Computed values

crystal	symmetry	functional	remark	E_f [eV/atom]	lab value
monoclinic La5 N1 O2 S3 Se1	Cm	PBEsol	-	-2.5	-
monoclinic Hg6 Mg4 S3 Se2 Te5	C2	PBEsol	-	-0.5	-
tetragonal Ba2 F1 O3 Y1	P4/nmm	LDA	doubtful: it includes the strain energy of another functional's geometry	-3.5	-
Ti5Fe4Ga	P4/mmm	PBEsol	-	-0.5	-
YRuSi	P4/nmm	r2SCAN+SOC	doubtful: it includes the strain energy of another functional's geometry	-0.9	-
cubic Al1 Au4 Ga3 Zr4	P4̄3m	LDA	doubtful: it includes the strain energy of another functional's geometry	-0.6	-
tetragonal Ga1 I4 Na3	I4/mmm	MACE-MPA-0 (machine-learned potential)	-	-1.2	-
cubic Cu1 Ga1 Zr1	F4̄3m	MS-B86bl	doubtful: it includes the strain energy of another functional's geometry	-0.4	-
tetragonal ordered Sc₀.₈₇₅In₀.₁₂₅N	P4/mmm	PBEsol	-	-1.8	-
rhombohedral As1 Ba3 Ca3 P5	R3	r2SCAN	-	-1.3	-
tetragonal Fe2 Mn5 Ni3	P4/mmm	SevenNet-l3i5 (machine-learned potential)	-	0.0	-
NbWS3Se	P21/m	r2SCAN+rVV10+SOC	doubtful: it includes the strain energy of another functional's geometry	-1.0	-
Co2Al5	P63/mmc	r2SCAN+rVV10	-	-0.4	formation enthalpy = -70 kcal/mol (298 K)
tetragonal Co1 Fe8	I4/mmm	PBEsol	-	0.0	-
Pt2AuTe3	P-3m1	PBEsol	-	-0.2	-
tetragonal Al6 Au1 La1	P4/mmm	PET-OMAD-S (machine-learned potential)	-	-0.3	-
trigonal Co5 Ir1 Ru4	P3m1	LDA	doubtful: it includes the strain energy of another functional's geometry	0.1	-
RhNiCu4	P4/mmm	MACE-MPA-0 (machine-learned potential)	-	0.1	-
orthorhombic ordered MoS₀.₅Se₁.₅	Pmn2₁	SCAN+rVV10	-	-0.8	-
Sc3CuCd3Si2	P-62m	WC	doubtful: it includes the strain energy of another functional's geometry	-0.5	-
monoclinic Ag1 Cd1 Ga1 Se2 Te1	Cc	PBEsol	-	-0.4	-
monoclinic ordered PbS₀.₆₂₅Se₀.₃₇₅	Cm	AM05	doubtful: it includes the strain energy of another functional's geometry	-0.5	-
rhombohedral Ca1 P2 Zr1	R3m	HSE06	doubtful: it includes the strain energy of another functional's geometry	-1.3	-
orthorhombic H2 I1 Rb1 Se1	Pmma	PBEsol+D3(BJ)	doubtful: it includes the strain energy of another functional's geometry	-0.7	-
tetragonal Ag3 Ba1 Sn1	I4mm	r2SCAN+rVV10+SOC	doubtful: it includes the strain energy of another functional's geometry	-0.3	-
hexagonal Ru1 Sc1 Si1	P6̄2m	PBEsol	-	-1.0	-
rhombohedral Br1 Ca4 I1 N2	R3̄m	rev-vdW-DF2	doubtful: it includes the strain energy of another functional's geometry	-1.5	-
PrAgPb	P63mc	PET-OMat-S (machine-learned potential)	not the ground state	-0.5	-
tetragonal Al8 Co1 Mn3 Ni4	I4/mmm	MACE-MPA-0 (machine-learned potential)	-	-0.5	-
orthorhombic Mg1 O5 V2	Cmcm	r2SCAN+D3(BJ)	-	-2.7	-
monoclinic Sc6 Si2 Sn1 Zn6	C2/m	r2SCAN	-	-0.5	-
monoclinic Fe8 Hf1 In2 Zr5	C2/m	r2SCAN	-	0.1	-